First-principles data

- YIrC₂ (Amm2, no. 38): optB88-vdW electronic density of states near the Fermi level (within about 0.2 eV) 0.239 states/eV per atom, average Fermi velocity 4.112 10⁵ m/s